At the r2SCAN+rVV10 shifted to the HSE06 gap level, C₄H₄CdCl₂N₆ [#15] shows a direct optical absorption onset E_onset at 1 μm⁻¹ of 5.69 eV, a calculated offset of the absorption onset above the band gap of 0.23 eV, a direct optical absorption onset E_onset at 10 μm⁻¹ of 6.21 eV, an α_dir(589 nm) of 0.00 per μm and an ideal solar cell efficiency for a 0.5 μm thick absorber with direct absorption only of 0.0 %.
According to HSE06, KCeCu₂P₂ [#164] has a calculated VBM–CBM gap of 0.0 eV.
According to r2SCAN+rVV10, TcHBrCl6 [P1] has a Néel point of 31 K, a mean-field ordering temperature of 52 K, a Curie-Weiss temperature θCW of -62 K, a bandwidth of the spin-wave dispersion of 9.8 meV, a max. magnon speed of 7.6 km s⁻¹ and a minimum spin-wave velocity of 1.5 km s⁻¹.
At the r2SCAN shifted to the HSE06 gap level, FrCuF₃ [#140] shows a refractive index for 589 nm light polarised normal to the c axis of 1.59 and a real part of the refractive index for E ∥ c at 589 nm of 1.73.
According to r²SCAN, Nb2WMn [P4/mmm] has a CIE 1976 lightness of 83, a redness (a*) of 1, a CIELAB b* of 5 and a C* (CIELAB color) of 5.
At the r²SCAN level, Ir₅PtAl₆ [#65] shows an atomic volume of 14 A^3/atom.
In the lab, YbBO3 (phase not stated) shows a refractive index of 1.812 (at 589 nm, middle principal value). At the r2SCAN shifted to the HSE06 gap level, calcite-type YbBO₃ shows a n∞ of 1.73, an ion-clamped dielectric constant of 2.99, a RI at 589 nm of 1.75, a zero-frequency electronic birefringence Δn(0) of 0.069, a 589 nm birefringence of 0.075 and a reciprocal dispersive power of 52.
At the r²SCAN level, Li₃Nd₂YSe₆ [#12] (remark: 4f levels left out) shows a convex hull distance ΔE_hull of 2 meV per atom and a ρ of 4.94 g/cc.
At the r2SCAN+rVV10 level, C3H7O2N [P-1] shows an elastic modulus c45 of 1.7 GPa, an elastic modulus c46 of -0.6 GPa and an elastic modulus c56 of 0.0 GPa.
According to r²SCAN, LaCuAu2 [C2/c] has an avg. Bader vol. (La) of 21.3 Å^3, an avg. Bader vol. (Cu) of 14.7 Å^3 and an avg. Bader vol. (Au) of 23.6 Å^3.
According to r²SCAN, ZrIr₄Sn₆ [#121] has a CIE 1976 lightness of 71, a redness (a*) of -3, a CIELAB b* of -5 and a C* (CIELAB color) of 6.
At the r²SCAN level, TiSnSe2 [P63/mmc] shows an avg. Bader vol. (Ti) of 10.2 Å^3, an avg. Bader vol. (Sn) of 30.7 Å^3 and an avg. Bader vol. (Se) of 27.4 Å^3.